First-principles data

Bi₄Ni₄Y₅CsTe₂ in No. 164 by r2SCAN+rVV10 => bulk modulus B0 60 GPa
La₂CaO₂ in No. 139 by r2SCAN => bulk modulus B0 28 GPa
TiGe₂O₆ in No. 149 by HSE06 => E_f -2.13 eV per atom
Ta3OsSi3 in Cmcm by r2SCAN => theoretical density 12.90 g/cm³, energy above the convex hull of competing phases 127 meV per atom, E_coh per atom 7.06 eV per atom, density of states at the Fermi level 0.48 per eV per atom